First-principles data

bare W(110), surface W atom (bonded to H and 10 W, and to Si of the adsorbate; level with the adsorbate-free surface's top heavy atom) beside reacted SiHCl3 (split into Cl2HSi (on W) and Cl (on W)), coverage 0.88 per nm² by r2SCAN on r2SCAN+rVV10 geometries (remark: other products may be lower) -> ground-state partial charge on W from Bader analysis 0.11 e, net Bader charge of the core-ionized tungsten atom, core-hole charge included -0.54 e